Calculations on Sc3CuO6 (P-1) with DFT-PBEsol (remark: without LO-TO splitting) yield a maximum zone-center phonon frequency (no LO-TO splitting) of 665 cm-1.

With DFT-r2SCAN, we obtain for orthorhombic perovskite lanthanum indate ([100] axis strained uniaxially by -1.5%) (remark: without LO-TO splitting) a maximum zone-center phonon frequency (no LO-TO splitting) of 620 cm-1.

With DFT-HSE06, we obtain for CCrFe2Sn (P4/mmm, No. 123) ([001] axis strained uniaxially by +1.5%) (remark: doubtful; without LO-TO splitting) a maximum zone-center phonon frequency (no LO-TO splitting) of 594 cm-1.

With DFT (LDA), we obtain for WC-type niobium nitride (P-6m2, No. 187) (remark: without LO-TO splitting) a maximum zone-center phonon frequency (no LO-TO splitting) of 554 cm-1.

With DFT-PBEsol, we obtain for Sc3AgZn3Si2 (P-62m) (remark: without LO-TO splitting) a maximum zone-center phonon frequency (no LO-TO splitting) of 330 cm-1.

Calculations on Au2PdZn (P4mm, No. 99) with PET-OMat-S (machine-learned potential) (remark: without LO-TO splitting) yield a maximum zone-center phonon frequency (no LO-TO splitting) of 188 cm-1.

With DFT-PBEsol, we obtain for Sb4SSe5 (C2/m) (remark: without LO-TO splitting) a maximum zone-center phonon frequency (no LO-TO splitting) of 204 cm-1.

With DFT-r2SCAN, we obtain for Ta2NbRu6Pt3 (C2/m) (at 2 GPa) (remark: without LO-TO splitting) a maximum zone-center phonon frequency (no LO-TO splitting) of 239 cm-1.

Calculations on AlAs4Ga2Tl (I-42m, No. 121) with DFT-HSE06 (remark: without LO-TO splitting) yield a maximum zone-center phonon frequency (no LO-TO splitting) of 372 cm-1.

With MACE-MPA-0+D3(BJ) (machine-learned potential), we obtain for InGaS3 (Cmc21) (-3% uniaxial strain along [100], other dimensions held) (remark: without LO-TO splitting) a maximum zone-center phonon frequency (no LO-TO splitting) of 380 cm-1.

With SevenNet-0 (machine-learned potential), we obtain for GeInLa2 (Fm-3m, No. 225) (remark: without LO-TO splitting) a maximum zone-center phonon frequency (no LO-TO splitting) of 67 cm-1.

Calculations on Ag2CaGe2 (I4/mmm, No. 139) ([110] axis strained uniaxially by -2%) with DFT-r2SCAN (remark: without LO-TO splitting) yield a maximum zone-center phonon frequency (no LO-TO splitting) of 259 cm-1.

With DFT-r2SCAN, we obtain for CaMgSSe (Amm2, No. 38) ([010] axis strained uniaxially by -1.2%) (remark: without LO-TO splitting) a maximum zone-center phonon frequency (no LO-TO splitting) of 357 cm-1.

Calculations on LaAl2Si2 (P-3m1) (+1% biaxial strain in the (0001) plane) with DFT-PBEsol (remark: without LO-TO splitting) yield a maximum zone-center phonon frequency (no LO-TO splitting) of 359 cm-1.

With SevenNet-l3i5 (machine-learned potential), we obtain for MgCdZn2O4 (I-42m) (remark: without LO-TO splitting) a maximum zone-center phonon frequency (no LO-TO splitting) of 523 cm-1.

With BEEF-vdW, we obtain for LiNbIrGa (F-43m) (remark: without LO-TO splitting) a maximum zone-center phonon frequency (no LO-TO splitting) of 458 cm-1.

Calculations on Ag3Pd (Pm-3m, No. 221) (cell parameters taken from Ag3Cu) with rev-vdW-DF2 (remark: without LO-TO splitting) yield a maximum zone-center phonon frequency (no LO-TO splitting) of 203 cm-1.

With DFT-PBEsol, we obtain for HfNb3P2 (I4mm) (remark: without LO-TO splitting) a maximum zone-center phonon frequency (no LO-TO splitting) of 380 cm-1.

Calculations on K4P2PtS8 (P-1, No. 2) with DFT-r2SCAN (remark: without LO-TO splitting) yield a maximum zone-center phonon frequency (no LO-TO splitting) of 599 cm-1.

With DFT-r2SCAN, we obtain for SrCaNBr (R-3m) (remark: without LO-TO splitting) a maximum zone-center phonon frequency (no LO-TO splitting) of 472 cm-1.

With DFT-PBEsol, we obtain for Al6As4InSb3 (C2/m, No. 12) (remark: without LO-TO splitting) a maximum zone-center phonon frequency (no LO-TO splitting) of 274 cm-1.

Calculations on Li3Pb (Fm-3m, No. 225) (P = 3 GPa) with DFT-r2SCAN (remark: without LO-TO splitting) yield a maximum zone-center phonon frequency (no LO-TO splitting) of 376 cm-1.

With PET-OMat-S (machine-learned potential), we obtain for Si4SrY (I-4m2, No. 119) (cell parameters taken from SrYAl4) (remark: without LO-TO splitting) a maximum zone-center phonon frequency (no LO-TO splitting) of 374 cm-1.

With DFT-r2SCAN, we obtain for Ba2Cd2Cu2S5 (C2/m, No. 12) ([001] axis strained uniaxially by +2%) (remark: without LO-TO splitting) a maximum zone-center phonon frequency (no LO-TO splitting) of 295 cm-1.

With PET-MAD-S 1.6 (machine-learned potential), we obtain for Bi2Cd2Sr (C2/m, No. 12) (cell parameters taken from SrZn2Bi2) (remark: without LO-TO splitting) a maximum zone-center phonon frequency (no LO-TO splitting) of 135 cm-1.

With PET-OMat-S (machine-learned potential), we obtain for Ru3PtNi2 (P3m1) (remark: without LO-TO splitting) a maximum zone-center phonon frequency (no LO-TO splitting) of 274 cm-1.

Calculations on Bi2CdGe (I-42d, No. 122) with DFT (LDA) (remark: without LO-TO splitting) yield a maximum zone-center phonon frequency (no LO-TO splitting) of 189 cm-1.

Calculations on Ca4O9Ta2 (P63/m, No. 176) with DFT-HSE06 (remark: without LO-TO splitting) yield a maximum zone-center phonon frequency (no LO-TO splitting) of 832 cm-1.

With DFT-PBEsol, we obtain for Zr4C3O (Cmmm) (remark: without LO-TO splitting) a maximum zone-center phonon frequency (no LO-TO splitting) of 648 cm-1.

With PET-MAD-S 1.6 (machine-learned potential), we obtain for CGeZr2 (R-3m, No. 166) (remark: without LO-TO splitting) a maximum zone-center phonon frequency (no LO-TO splitting) of 573 cm-1.

Calculations on CuAu-ordered Ga0.5Al0.5N (P = 6 GPa) with DFT-r2SCAN (remark: without LO-TO splitting) yield a maximum zone-center phonon frequency (no LO-TO splitting) of 733 cm-1.

With DFT-PBEsol, we obtain for Cu2CdGeSSe3 (Cm) (at 2 GPa) (remark: without LO-TO splitting) a maximum zone-center phonon frequency (no LO-TO splitting) of 349 cm-1.